First-principles data

Calculations on PdAg<sub>2</sub>Zn<sub>4</sub> (space group P2/m, monoclinic) with r2SCAN meta-GGA yield a L* value of 88, a redness (a*) of 3, a b* value of 6 and a C* (CIELAB color) of 7. Calculations on La3Zn4Ge4 (space group Immm) with r2SCAN meta-GGA yield a L* value of 76, a redness (a*) of 0.00, a b* value of -1 and a C* (CIELAB color) of 1.